First-principles data

1. InAlO3 (R-3c, #167): PBE theoretical band gap 2.18 eV